BaMgTe2O7 in Ama2, at 600 K; r2SCAN meta-GGA; 100 × F_cubic/F_harmonic at classical thermal displacements: 20; percent 4-phonon contribution to τ⁻¹ of heat-carrying phonons: 14; 100 × κC/(κP + κC): 24
InYBa2O5 in Cmc21, valence-band holes; r2SCAN + SOC (remark: The holes are so heavy that they may hop rather than move in bands, which the calculation assumes); S (900 K, doping 1e+18 cm⁻³): 868 uV/K; S (900 K, doping 1e+19 cm⁻³): 670 uV/K; S (900 K, doping 1e+20 cm⁻³): 472 uV/K; S (900 K, doping 1e+21 cm⁻³): 276 uV/K